Calculated properties

r2SCAN predicts that CrFeNi2 in P-1, triclinic has a magnetic moment of 1.09 μB per atom.

r2SCAN+rVV10 predicts that LaPdSb3 in Pbcm, orthorhombic has a magnetic moment of 0.00 μB per atom.

r2SCAN+U+rVV10 gives MnFeO2(OH) in P63mc a magnetic moment of 0.00 μB per atom.

r2SCAN gives Sr2YF7 in I4, tetragonal a magnetic moment of 0.00 μB per atom.

r2SCAN+rVV10 gives Bi2InO2SeSCl in I4mm a magnetic moment of 0.00 μB per atom.

r2SCAN+U predicts that NdCuO3 in Pbcm, orthorhombic (remark: 4f moments left out) has a magnetic moment of 0.00 μB per atom.

r2SCAN+U gives HfMoO4 in P21/c, monoclinic (remark: the magnetic order is undecided) a magnetic moment of 0.33 μB per atom.

r2SCAN gives Ca2La6YNi3N9 in C2/m, monoclinic (remark: the magnetic order is undecided) a magnetic moment of 0.10 μB per atom.

r2SCAN+rVV10 gives Mn3In2Ga2Al2Te12 in Pmm2, orthorhombic a magnetic moment of 0.00 μB per atom.

r2SCAN predicts that Sr2Ca3O5 in P4/nmm, tetragonal has a magnetic moment of 0.00 μB per atom.

r2SCAN+U predicts that Co2InAlO6 in P63/mcm, hexagonal has a magnetic moment of 0.00 μB per atom.

r2SCAN gives TiGe2N4 in Pnma, orthorhombic a magnetic moment of 0.00 μB per atom.

r2SCAN predicts that AcCo2Si2 in I4/mmm (remark: the magnetic order is undecided) has a magnetic moment of 0.00 μB per atom.

r2SCAN+U gives Mg4MnV3(PO4)4(OH)F3 in P1 a magnetic moment of 0.00 μB per atom.

r2SCAN gives TcNiSi2 in Ibam, orthorhombic a magnetic moment of 0.00 μB per atom.

SCAN predicts that Li9Be2As2O2Cl3 in I4/mmm, tetragonal has a magnetic moment of 0.00 μB per atom.

r2SCAN+U gives CuCdO2 in P2/c, monoclinic (remark: the magnetic order is undecided) a magnetic moment of 0.08 μB per atom.

r2SCAN gives Mn2Cu3Al in R-3m, rhombohedral a magnetic moment of 0.00 μB per atom.

r2SCAN predicts that Sc2RhSb in Fm-3m has a magnetic moment of 0.00 μB per atom.

r2SCAN+rVV10 predicts that Cu2MgMn3O8 in P4332, cubic has a magnetic moment of 0.64 μB per atom. Measurements on CuMg0.5Mn1.5O4 (alloy, spinel, Fd-3m) find a saturation moment per atom of 0.489 μB (4.2 K, treated at 900 C in O2, cooled very slowly).

r2SCAN+rVV10 gives BeSnN2 in P21, monoclinic a magnetic moment of 0.00 μB per atom.

r2SCAN predicts that ZrTiFe4 in F-43m, cubic has a magnetic moment of 1.15 μB per atom.

r2SCAN+rVV10 predicts that MnSc2HfSe6 in I41/amd, tetragonal has a magnetic moment of 0.00 μB per atom.

r2SCAN gives MoGa2Si in I-4, tetragonal a magnetic moment of 0.00 μB per atom.

r2SCAN+U predicts that Sc2O3 (scandium sesquioxide) in R-3c, rhombohedral has a magnetic moment of 0.00 μB per atom.

r2SCAN predicts that BaTi4Cu2 in P42/mnm, tetragonal has a magnetic moment of 0.00 μB per atom.

r2SCAN gives Y2MoO5 in Pnma, orthorhombic a magnetic moment of 0.00 μB per atom.

r2SCAN predicts that Ba4PbC3 in C2/m, monoclinic has a magnetic moment of 0.00 μB per atom.

r2SCAN gives Co3Ga in Fm-3m, cubic a magnetic moment of 1.25 μB per atom.

HSE06 gives BaTcO3 in P63/mmc, hexagonal a magnetic moment of 0.00 μB per atom.

r2SCAN gives Ba2(SO5)(SO3) in Pm, monoclinic a magnetic moment of 0.00 μB per atom.

r2SCAN gives CaMnFeNbN4 in P-421m, tetragonal a magnetic moment of 0.00 μB per atom.